First-principles data

Compound & Case & Functional & Remark & Thermodynamic threshold (T = 0 K) [eV] \\
\hline
gas-phase dissociative ionization e⁻ + PH2(OSiMe3) → PH2⁺ + OSiMe3 + 2 e⁻ & - & ωB97M-V//ωB97X-D3(BJ) & not checked against measurements & 13.67 \\
electron-induced dipolar dissociation of gaseous PbOF$_{2}$ into F⁻ and PbOF⁺ & - & r²SCAN-D4//ωB97X-D3(BJ) & not checked against measurements; a ground state's spin is unsure & 8.94 \\
gas-phase dissociative electron attachment e⁻ + GaMe2(NC4H8) → GaMe2⁻ + NC4H8 & ligand: pyrrolidino & ωB97M-V//ωB97X-D3(BJ) & not checked against measurements & 2.37 \\
gas-phase electron-impact dissociative ionization LuO + e⁻ → Lu⁺ + O + 2e⁻ & - & CCSD(T)//ωB97X-D3(BJ) & not checked against measurements & 11.91 \\
PF$_{3}$⁻ formation from gaseous RuH(PF$_{3}$) by electron-induced ion-pair dissociation, leaving RuH⁺ & - & B2GP-PLYP-D3(BJ)//ωB97X-D3(BJ) & not checked against measurements; a ground state's spin is unsure & 10.77 \\
the gas-phase ion-pair formation e⁻ + Fe(C4H6) → Fe⁻ + 1,3-C4H6⁺ + e⁻ & ligand: butadiene & PBE0-D3(BJ)//ωB97X-D3(BJ) & not checked against measurements & 9.63 \\
gas-phase dissociative ionization e⁻ + HfBr(NMe2)3 → Hf(NMe2)3 + Br⁺ + 2 e⁻ & - & B2GP-PLYP-D3(BJ)//ωB97X-D3(BJ) & not checked against measurements & 16.79 \\
gas-phase dissociative electron attachment e⁻ + Mn(EtCp)2 → Mn(EtCp)⁻ + EtCp & - & ωB97M-V//ωB97X-D3(BJ) & not checked against measurements; a ground state's spin is unsure & 2.35 \\
ionizing collision of an electron with a free TaCl$_{4}$Br molecule producing TaCl$_{4}$ + Br⁺ + 2e & - & r²SCAN-D4//ωB97X-D3(BJ) & not checked against measurements & 14.92 \\
the gas-phase dissociative ionization e⁻ + TeOF4 → TeOF3 + F⁺ + 2 e⁻ & - & r²SCAN-D4//ωB97X-D3(BJ) & not checked against measurements & 20.66 \\
electron-induced dipolar dissociation of gaseous TiHCl$_{2}$ into Cl⁻ and TiHCl⁺ & - & CCSD(T)//ωB97X-D3(BJ) & not checked against measurements & 9.03 \\
dissociation of an isolated TeH(SiH$_{3}$) molecule into Te(SiH$_{3}$) and H⁻ upon capture of a free electron & - & r²SCAN-D4//ωB97X-D3(BJ) & not checked against measurements & 1.99 \\
gas-phase dissociative ionization e⁻ + nPrNH2 → CH3CH2CH2NH + H⁺ + 2 e⁻ & parent molecule: propylamine & CCSD(T)//ωB97X-D3(BJ) & - & 17.80 \\
the gas-phase dissociative electron attachment e⁻ + WF2 → WF⁻ + F & - & CCSD(T)//ωB97X-D3(BJ) & not checked against measurements; a ground state's spin is unsure & 5.05 \\
gas-phase dissociative ionization e⁻ + Pd(allyl)H → PdH + allyl⁺ + 2 e⁻ & - & CCSD(T)//ωB97X-D3(BJ) & not checked against measurements & 10.40 \\
the gas-phase ion-pair formation e⁻ + Te(CF3) → Te⁻ + CF3⁺ + e⁻ & - & B2GP-PLYP-D3(BJ)//ωB97X-D3(BJ) & not checked against measurements & 9.30 \\
gas-phase dissociative electron attachment e⁻ + ZrMeCl3 → ZrMeCl2⁻ + Cl & - & PBE0-D3(BJ)//ωB97X-D3(BJ) & not checked against measurements; a ground state's spin is unsure & 4.09 \\
SnFCl$_{2}$⁻ + F dissociation channel of electron attachment to an isolated SnF$_{2}$Cl$_{2}$ molecule & - & PBE0-D3(BJ)//ωB97X-D3(BJ) & not checked against measurements & 0.42 \\
the gas-phase dissociative electron attachment e⁻ + Mo(EtCp)H2 → MoH2 + EtCp⁻ & - & B2GP-PLYP-D3(BJ)//ωB97X-D3(BJ) & not checked against measurements & 1.94 \\
electron-induced dipolar dissociation of gaseous SnCl$_{3}$(NSi$_{2}$H$_{6}$) into Cl⁻ and SnCl$_{2}$(NSi$_{2}$H$_{6}$)⁺ & - & ωB97M-V//ωB97X-D3(BJ) & not checked against measurements & 7.97 \\
the gas-phase dissociative electron attachment e⁻ + SiH3(NCO) → SiH3 + NCO⁻ & - & PBE0-D3(BJ)//ωB97X-D3(BJ) & not checked against measurements & 1.44 \\
dissociative ionization of gas-phase GaH$_{2}$Cl by electron impact to give GaH$_{2}$⁺ + Cl + 2e⁻ & - & ωB97M-V//ωB97X-D3(BJ) & not checked against measurements & 11.52 \\
electron-induced dipolar dissociation of gaseous WF$_{5}$(NCO) into F⁻ and WF$_{4}$(NCO)⁺ & - & PBE0-D3(BJ)//ωB97X-D3(BJ) & not checked against measurements & 9.88 \\
dissociation of an isolated SOF$_{4}$ molecule into SF$_{4}$ and O⁻ upon capture of a free electron & - & r²SCAN-D4//ωB97X-D3(BJ) & not checked against measurements & 2.31 \\